r2SCAN+rVV10 on rescaled rev-vdW-DF2 geometries gives W in place of one Si atom in the top plane of the Si/Ti-terminated Ti5Si3(0001) surface (remark: the same calculation in rev-vdW-DF2 missed its lab check on pure metals; the slab may have a lower magnetic state; reference state: run without spin, though it may be magnetic) a segregation energy (from the like site 5.1 Å deep, negative if this site is favored) of -0.04 eV. rev-vdW-DF2 gives Ag_Si defect 2.3 Å beneath the Mo/Si-terminated tetragonal MoSi2(110) surface (remark: this method missed its lab check on pure metals; reference state: run without spin, though it may be magnetic) a segregation energy (from the like site 4.5 Å deep, negative if this site is favored) of 0.03 eV. r2SCAN (VASP) predicts that Be substituting for Ag at the (111) coherent twin boundary in cubic Ag (Fm-3m) (remark: not checked against measurements) has a segregation energy (on the site nearest the fault plane, negative if bound) of -0.013 eV. BEEF-vdW on rescaled rev-vdW-DF2 geometries predicts that substitutional Co at a site 0.7 Å below the Ru(10-10) surface (remark: the same calculation in rev-vdW-DF2 missed its lab check on pure metals; its moment differs between functionals, so its structure may too; reference state: its moment differs between functionals, so its structure may too; reference state: a lower magnetic state may have been missed) has a segregation energy (from the like site 4.6 Å deep, negative if this site is favored) of -0.24 eV. PBEsol on rescaled r2SCAN geometries (VASP) predicts that As on Se's site at the I2 stacking fault on (0001) in CdSe (P63mc) (charge -1) (remark: not checked against measurements; uncertain by about 0.01 eV from the potential step across the fault) has a segregation energy (on the site nearest the fault plane, negative if bound, from the side of the polar fault on which the guest's energy is lower) of 0.011 eV and a segregation energy (on the lowest site near the fault, negative if bound, from the side of the polar fault on which the guest's energy is lower) of -0.004 eV. r2SCAN predicts that Bi on Os's site at the I2 stacking fault on (0001) in Os (P63/mmc) (remark: not checked against measurements; the reference site may not be converged) has a segregation energy (on the site nearest the fault plane, negative if bound) of -1.355 eV. r2SCAN+rVV10 on rescaled rev-vdW-DF2 geometries predicts that Si on one N site 2.1 Å below the TiN(100) surface (remark: the same calculation in rev-vdW-DF2 missed its lab check on pure metals; reference state: run without spin, though it may be magnetic) has a segregation energy (from the like site 4.3 Å deep, negative if this site is favored) of -0.32 eV.